Computed values

## Ru4Co3 (R3), at 10 GPa
DFT (LDA) results
N(E) within ~0.2 eV of E$_{F}$: 1.289 states/eV per atom

## Cu1 Mn1 Te2 (P-3m1, No. 164)
DFT-PBEsol results
N(E) within ~0.2 eV of E$_{F}$: 0.493 states/eV per atom
average Fermi velocity: 4.724 10⁵ m/s
spin polarisation in the vicinity of the Fermi level: 18.63 %
maximum local spin moment: 3.719 μ_B

## In2 Pd1 Sn2 (I4mm, No. 107)
optB88-vdW results
N(E) within ~0.2 eV of E$_{F}$: 0.482 states/eV per atom

## B1 C1 Pt4 (I4/mmm, No. 139)
DFT (LDA) results
N(E) within ~0.2 eV of E$_{F}$: 0.315 states/eV per atom

## MoVSi (F-43m)
DFT-PBEsol results
N(E) within ~0.2 eV of E$_{F}$: 1.150 states/eV per atom
average Fermi velocity: 3.198 10⁵ m/s
elastic tensor component C$_{11}$: 153.9 GPa
elastic tensor component C$_{12}$: 168.7 GPa
elastic tensor component C$_{44}$: 30.35 GPa

## Ni3Au3Sn2 (R3m), at 20 GPa
DFT-PBEsol results
N(E) within ~0.2 eV of E$_{F}$: 0.434 states/eV per atom

## AuZn3 (Pm-3m)
LAK results
N(E) within ~0.2 eV of E$_{F}$: 0.221 states/eV per atom
average Fermi velocity: 14.16 10⁵ m/s

## Be3 La2 Sb4 (P-6m2, No. 187)
DFT-PBE results
N(E) within ~0.2 eV of E$_{F}$: 0.308 states/eV per atom

## Mg2AuIn (Pmm2)
LAK results
N(E) within ~0.2 eV of E$_{F}$: 0.296 states/eV per atom
average Fermi velocity: 10.62 10⁵ m/s

## ZrTa2Si6 (C222)
DFT (LDA) results
N(E) within ~0.2 eV of E$_{F}$: 0.207 states/eV per atom

## C3 Ta1 Ti1 W1 (P3m1, No. 156), -0.5% biaxial strain in the (0001) plane
DFT-r2SCAN results
N(E) within ~0.2 eV of E$_{F}$: 0.327 states/eV per atom

## NaAu4Bi2 (R-3m)
WC results
N(E) within ~0.2 eV of E$_{F}$: 0.284 states/eV per atom